Calculations on a free-standing (011) slab of monoclinic (P21/c) ZrO2 with 8 cation layers (3 H2O adsorbed on each surface per 38 Å² cell) with r2SCAN+rVV10 (remark: not checked against measurements; sensitive to the arrangement of H) yield a magnitude of the vacuum-level step across the film of 0.00 eV and an ionisation potential shift relative to the clean slab (measured from the bulk valence band maximum, averaged over the two faces) of -0.31 eV.